{"formula": "Ti2Be17", "sg": "R-3m", "xc": "the RPA on the volume (on r2SCAN's orbitals)", "RPA atomic volume [Å^3/atom]": 8.76}